Simulation summary

Calculations on HfNi$_7$P$_2$ in I4/mmm, #139 with r²SCAN yield a reflectance at 450 nm of 50 %, a reflectance at 550 nm of 56 %, a reflectance at 633 nm of 58 % and a reflectance at 650 nm of 58 %.
With r²SCAN, we obtain for NiRhP in P4/nmm, #129 a reflectance at 450 nm of 45 %, a reflectance at 550 nm of 53 %, a reflectance at 633 nm of 50 % and a reflectance at 650 nm of 50 %.
Calculations on Sc$_4$RuGa$_3$ in P4/mmm, #123 with r²SCAN yield a reflectance at 450 nm of 56 %, a reflectance at 550 nm of 55 %, a reflectance at 633 nm of 58 % and a reflectance at 650 nm of 58 %.
With r²SCAN, we obtain for Ba$_2$PdGa$_3$ in Fmmm, #69 a reflectance at 450 nm of 37 %, a reflectance at 550 nm of 64 %, a reflectance at 633 nm of 66 % and a reflectance at 650 nm of 66 %.